Computed values

We ran revPBE0 on Ca6SnSiO2 in P4/mmm (P4/mmm order with 67% unlike pairs) and found that its calculated energy gap is 0.95 eV.
When TaW₂S₆ (tantalum tungsten sulfide) in Cm is calculated with r²SCAN+D3(BJ), the calculated energy gap is 0.00 eV.
We ran HSE06 hybrid DFT on the V-Rh-Pd compound V₆RhPd in Pm3̄ and found that its calculated energy gap is 0.00 eV.
We ran optB86b-vdW+U+SOC on rock-salt lead polonide and found that its calculated energy gap is 0.00 eV.